Calculated properties

arsenic–barium neutral-atom pair in isolation, b = 0 trajectory on the lowest electronic state found, as a function of relative translational energy by scalar-relativistic Hartree-Fock (remark: not checked against measurements) -> classical turning point at 1000 eV 0.678 angstrom, classical turning point at 3000 eV 0.4767 angstrom